| Compound | Space group | Case | Method | Result |
|---|---|---|---|---|
| TiIrAl<sub>2</sub> | I-4m2 | - | rVV10 | density of electronic states g(E) within roughly 0.2 eV on either side of the Fermi level 0.467 states/eV per atom; average band velocity magnitude at E<sub>F</sub> 4.367 10⁵ m/s |
| Ca<sub>2</sub>PdO<sub>4</sub> | Fd-3m | - | N12 | density of electronic states g(E) within roughly 0.4 eV on either side of the Fermi level 1.024 states/eV per atom; maximum zone-centre phonon frequency ω<sub>max</sub> of the modelled cell 558.7 cm-1 |
| Na<sub>2</sub>AgPbCl<sub>6</sub> | R3 | fluorine dopant on a chlorine site (site 2 of 2), 1 of 24 replaced | r²SCAN | energy of substitution -1.47 eV |
| GeSi<sub>5</sub> | C2 | neutral silicon-on-germanium antisite defect, 48 atoms/cell | HSE | calculated width of the largest electronic gap close to E<sub>F</sub> 1.100 eV; calculated energy gap between occupied and unoccupied states 1.100 eV |
| two-layer pseudowollastonite (CaSiO<sub>3</sub>) | - | antimony dopant on a silicon site (site 1 of 2), 1 of 6 replaced | GGA-PBEsol | energy of substitution 6.51 eV |
| LaFeF6 | Fm-3m | (001) surface, 4.3 Å film | PBEsol+U+SOC | electron affinity (EA) 4.42 eV |
| PtN2 | Pa-3 | Mn substituting for Pt, 1 in 16 | PBEsol+DMFT | largest long-lived d-shell local moment in the paramagnetic state 3.256 Bohr magnetons; maximum equal-time d-shell moment 3.455 Bohr magnetons |
| CuGa<sub>2</sub>Te<sub>4</sub> | I-42m | neutral vacant copper site, 35 atoms per supercell, pure elements as reference | GGA-PBEsol | E<sub>form</sub> 0.67 eV |